bare Ru(0001), reaction Hf(NMe2)4 → Hf(NMe2)3* + NMe2* (Hf(NMe2)4 = tetrakis(dimethylamido)hafnium) at a full inhibitor layer of diethyl disulfide (bound by Et2S2 → 2 C2H5S*; 2.5 per nm²), less one molecule per cell,, 1.57 nm² cell by r2SCAN+rVV10 → Bader charge of the reacting Hf atom at the transition state 2.31 e, Bader charge of the reacting N atom at the transition state -1.14 e
hydroxylated m-HfO2(-111) (2.3 terminal OH/nm², 2.3 bridging OH/nm²), reaction MoOCl4 → MoOCl3* + Cl*, 1.31 nm² periodic slab model by r2SCAN+rVV10 (remark: other bonds change too) → Bader charge of the reacting Hf atom at the transition state 2.71 e, Bader charge of the reacting O atom at the transition state -1.13 e, Bader charge of the reacting Mo atom at the transition state 2.49 e, Bader charge of the reacting Cl atom at the transition state -0.64 e